amorphous hydrogenated silicon with 10 at.% hydrogen content (simulated as H12Si108), reaction Si-H + H2S → Si-SH + H2 of one molecule with one Si-H bond, average of 3 typical bonds by rev-vdW-DF2 on r2SCAN+rVV10 geometries (remark: the same calculation in r2SCAN+rVV10 missed its lab check on reaction energies; a learned potential made the glass; some cells of the glass have a lower form) => overall reaction energy from the separated molecule and glass to the reacted glass and gaseous by-product (negative if exothermic) -0.20 eV
diamond-cubic Ge (Fd-3m), pair made of phosphorus at a substitutional site and arsenic at a substitutional site (P_Ge–As_Ge), net spin moment: 1 μB for charge +1, 0 μB for charge 0, metastable defect configuration for charge 0 by HSE06 + one-dimensional multiphonon theory (remark: the pair isn't bound at some charges; from an extrapolated curve; other routes probably dominate; such values missed their lab check badly, and real capture can be far faster) => direct MPE electron capture cross section at 300 K (initial charge +1) 7e-15 cm², direct MPE electron capture cross section at 150 K (initial charge +1) 1.1e-15 cm², direct MPE electron capture cross section at 450 K (initial charge +1) 1.5e-14 cm², electron capture coefficient Cn at 300 K by direct multiphonon capture, initial charge state +1 1.8e-07 cm³/s, activation energy of the electron capture cross-section near 300 K, charge state +1 0.06 eV
BiSbTe3 (P2/m), rhenium at the antimony position (Re_Sb), atomically ordered alloy by r2SCAN+rVV10 (remark: the spin is unsure) => number of unpaired electrons (q = +1) 3, number of unpaired electrons (q = 0) 2, Re local moment for q = +1 (PAW sphere) 2.09 μ_B, Re local moment for q = 0 (PAW sphere) 1.48 μ_B
monoclinic Hf0.5Zr0.5O2, space group P21/c, with Ce substituted on 12.5% of the cation sublattice, film constrained in plane to the (001) net of the polar phase, biaxially strained by +2%, own lowest-energy orientation, alloy modeled by one Hf14Zr14Ce4O64 SQS by r²SCAN (remark: not checked against measurements) => energy difference from the polar Pca2_1 film, E − E_film(Pca2_1) -60.8 meV per formula unit